## monoclinic Nb2O5 (C2/m, monoclinic), sheared by +3.38% between the [100] and [010] axes
LMBJ results
computed band-gap energy: 3.60 eV
measured: unstrained Nb2O5 (amorphous): band gap 3.4 eV

## H4FeO2Cl2 (C2/m), +3% uniaxial strain along [001], other dimensions held
B3LYP results
remark: doubtful
computed band-gap energy: 3.37 eV

## monoclinic SrMg2F6 (C2/m, monoclinic)
HSE06 hybrid DFT results
computed band-gap energy: 9.16 eV

## orthorhombic AgSn2Se3 (Immm, orthorhombic), (001) in-plane biaxial strain of +2%
r2SCAN meta-GGA results
computed band-gap energy: 0.00 eV

## rhombohedral Y2AsPO6 (R3m, rhombohedral)
DFT-LDA results
computed band-gap energy: 3.39 eV

## tetragonal CdPt5Pd2 (I4/mmm, tetragonal)
SOGGA11 results
computed band-gap energy: 0.00 eV

## ramsdellite TiO2
GW (G0W0@r²SCAN) results
computed band-gap energy: 4.12 eV
measured: TiO2 (anatase, I41/amd): band gap 3.2 eV (bulk)

## cubic ZrPdAuPb (F-43m, cubic)
TM results
computed band-gap energy: 0.00 eV

## monoclinic C18H14N2S4 (P21/c, monoclinic), (100) in-plane biaxial strain of -1%
HSE06+D3(BJ) results
computed band-gap energy: 2.94 eV

## tetragonal Fe6Cu3PdNi2 (P4/mmm, tetragonal), (001) plane strained biaxially by -2.25%, remaining dimensions unchanged
HSE06 hybrid DFT results
computed band-gap energy: 0.00 eV

## monoclinic Ag2Al2SeS3 (C2, monoclinic)
HSE06 hybrid DFT results
computed band-gap energy: 2.94 eV

## Mn3Ga2Si (Cmmm), on the lattice of Mn3Al2Si
r²SCAN+rVV10 results
computed band-gap energy: 0.00 eV